Sr2SbI (space group P63/mmc) by r²SCAN → formation energy -1.57 eV/atom